DFT results

a-InGaZnO4 (low density, 4.75 g/cc), In atom (bonded to 4 O and 1 H; to 4 O without the defect; 1.98 Å from the defect) at an O vacancy holding two H (charge +2; as one H on metal and a hydroxyl; the missing O was bonded to 2 In and 1 Ga; nearest metals Ga at 1.7 Å, In at 2.0 Å, In at 2.3 Å, In at 3.6 Å and Zn at 4.6 Å) | LAK on r2SCAN geometries (remark: such values missed their lab check, which had only other elements; a learned potential made the glass) | quadrupole coupling C_Q of ¹¹⁵In: 177 MHz